Simulation summary

With HSE06-D3(BJ) on r2SCAN+rVV10 geometries, we obtain for a heterobilayer with PtS2 on top of polar CuBiP2S6 (√3×√3 on 1×1, rotated 30°, polar layer strained to match, dipole switched from pointing away from PtS2 to pointing toward it) (remark: not checked against measurements; probably too large, from the D3 term) a ΔE of -3.29 meV/Å².